Calculated properties

Calculations on orthorhombic Y<sub>3</sub>Co<sub>2</sub>Al<sub>9</sub> [Immm] with TM yield a density of states within about 0.4 eV of the Fermi level of 0.428 states/eV per atom.
With mBEEF, we obtain for substitutional Zr on the Al site (ZrAl) in D03-ordered Fe<sub>3</sub>Al (1 in 8) a density of states within about 0.4 eV of the Fermi level of 0.791 states/eV per atom, a spin polarisation near the Fermi level of -52.60 %, a net spin moment of the cell of 58.8 μB and a largest spin moment on one atom of 2.627 μB.
With GGA-PBEsol, we obtain for trigonal Hf<sub>5</sub>Se<sub>7</sub>Te<sub>3</sub> [P3m1] a density of states within about 0.4 eV of the Fermi level of 0.230 states/eV per atom.
With r2SCAN+SOC, we obtain for monoclinic Ca<sub>4</sub>AgPd<sub>3</sub>Zn<sub>2</sub> [C2] a density of states within about 0.4 eV of the Fermi level of 0.431 states/eV per atom.
Calculations on a neutral vanadium-on-Ti antisite defect in tetragonal TiV<sub>2</sub>N [P4/nmm] (32-atom cell) with MS-B86bl yield a density of states within about 0.4 eV of the Fermi level of 0.784 states/eV per atom.
With optB86b-vdW, we obtain for rhombohedral Mg<sub>2</sub>Pd<sub>3</sub>Sn<sub>2</sub> [R3m] a density of states within about 0.4 eV of the Fermi level of 0.381 states/eV per atom.
With r²SCAN, we obtain for Heusler MnCo2Si [Fm-3m] a density of states within about 0.4 eV of the Fermi level of 0.314 states/eV per atom, a spin polarisation near the Fermi level of 64.47 % and a largest spin moment on one atom of 3.249 μB. Experimentally, it has an ordered moment of 3.6 μB (L21, for Mn).
Calculations on SrPd2GaSn [P4/nmm] with GGA-PBEsol yield a density of states within about 0.4 eV of the Fermi level of 0.554 states/eV per atom.